DFT results

With r²SCAN with independent particles and G0W0's gap, we obtain for CaMgGe (P4/nmm) (remark: on G0W0's gap) a theoretical maximum solar cell efficiency for a film 500 nm thick of 18.1 % and an absorption coefficient at 1064 nm of 4.63 per μm.

With r²SCAN+rVV10 with independent particles and G0W0's gap, we obtain for TaNbTe$_{2}$I$_{2}$ (Cm) (gap: G0W0, wavelength: 1064, thickness: 500) (remark: on G0W0's gap) a theoretical maximum solar cell efficiency for a film 500 nm thick of 26.6 %.

Calculations on CaMgSi (P4/nmm) with r²SCAN with independent particles and G0W0's gap (remark: on G0W0's gap) yield a theoretical maximum solar cell efficiency for a film 500 nm thick of 18.1 % and an absorption coefficient at 1064 nm of 4.28 per μm.